Computed values

PBE0-D3(BJ)//ωB97X-D3(BJ) predicts that gaseous PtO2 (name: platinum dioxide) (remark: not checked against measurements) has a vertical EA of 2.67 eV and an electron affinity E(optimized neutral) − E(optimized anion) of 2.89 eV. ωB97M-V//ωB97X-D3(BJ) predicts that gaseous YI2(OH) (name: hydroxodiiodoyttrium) (remark: not checked against measurements; probably a little low, as the bonds to iodine come out too short) has a vertical EA of 1.05 eV and a vertical detachment energy of the anion of 1.33 eV. ωB97M-V//ωB97X-D3(BJ) gives gaseous Mo(MeCp)(CO) (name: carbonyl(methylcyclopentadienyl)molybdenum) (remark: not checked against measurements; a ground state's spin is unsure; spin-contaminated) a vertical EA of 0.52 eV. B2GP-PLYP-D3(BJ)//ωB97X-D3(BJ) predicts that gaseous NbMe (name: methylniobium) (remark: not checked against measurements; spin-contaminated) has a vertical EA of 0.56 eV. B2GP-PLYP-D3(BJ)//ωB97X-D3(BJ) gives gaseous TeI (name: tellurium monoiodide) (remark: not checked against measurements; probably a little low, as the bonds to iodine come out too short) a vertical EA of 2.16 eV and a vertical detachment energy of the anion of 2.28 eV. CCSD(T)//ωB97X-D3(BJ) gives gaseous MnMe2 (name: dimethylmanganese) (remark: not checked against measurements; spin-contaminated) a vertical EA of 0.42 eV, an electron affinity E(optimized neutral) − E(optimized anion) of 0.48 eV and a vertical detachment energy of the anion of 0.43 eV. CCSD(T)//ωB97X-D3(BJ) predicts that gaseous IrI3 (name: iridium triiodide) (remark: not checked against measurements; a ground state's spin is unsure; probably a little low, as the bonds to iodine come out too short) has a vertical EA of 2.69 eV and a vertical detachment energy of the anion of 3.45 eV. CCSD(T)//ωB97X-D3(BJ) predicts that gaseous IrI (name: iridium monoiodide) (remark: not checked against measurements; includes a large, rough spin-orbit shift; spin-contaminated; probably a little low, as the bonds to iodine come out too short) has a vertical EA of 1.87 eV. B2GP-PLYP-D3(BJ)//ωB97X-D3(BJ) gives gaseous GeMeI (name: iodo(methyl)germanium) (remark: not checked against measurements; probably a little low, as the bonds to iodine come out too short) a vertical EA of 1.04 eV and a vertical detachment energy of the anion of 1.32 eV. B2GP-PLYP-D3(BJ)//ωB97X-D3(BJ) gives gaseous WS (name: tungsten monosulfide) (remark: not checked against measurements; a ground state's spin is unsure; spin-contaminated) a vertical EA of 1.28 eV, an electron affinity E(optimized neutral) − E(optimized anion) of 1.39 eV and a vertical detachment energy of the anion of 1.55 eV. ωB97M-V//ωB97X-D3(BJ) predicts that gaseous SiCl2 (name: silicon dichloride) (remark: not checked against measurements) has a vertical EA of 0.79 eV and a vertical detachment energy of the anion of 1.29 eV. B2GP-PLYP-D3(BJ)//ωB97X-D3(BJ) gives gaseous FeBr2 (name: iron dibromide) (remark: not checked against measurements; spin-contaminated) a vertical EA of 2.12 eV, an electron affinity E(optimized neutral) − E(optimized anion) of 2.12 eV and a vertical detachment energy of the anion of 2.15 eV. ωB97M-V//ωB97X-D3(BJ) gives gaseous Mn(CO)5 (name: pentacarbonylmanganese) (remark: not checked against measurements; the double hybrid and the other functionals disagree) a vertical EA of 1.76 eV, an electron affinity E(optimized neutral) − E(optimized anion) of 2.24 eV and a vertical detachment energy of the anion of 2.92 eV. PBE0-D3(BJ)//ωB97X-D3(BJ) predicts that gaseous CrO2I2 (name: diiododioxochromium) (remark: not checked against measurements; the double hybrid and the other functionals disagree; probably a little low, as the bonds to iodine come out too short) has a vertical EA of 3.57 eV and a vertical detachment energy of the anion of 4.22 eV. r2SCAN-D4//ωB97X-D3(BJ) gives gaseous BBr3 (name: boron tribromide) (remark: not checked against measurements) a vertical EA of 0.43 eV, an electron affinity E(optimized neutral) − E(optimized anion) of 1.04 eV and a vertical detachment energy of the anion of 2.04 eV. ωB97M-V//ωB97X-D3(BJ) gives gaseous ScCl2 (name: scandium dichloride) (remark: not checked against measurements; not a one-electron transition, so may not be a spectrum's first strong band) a vertical EA of 1.56 eV and a vertical detachment energy of the anion of 1.56 eV.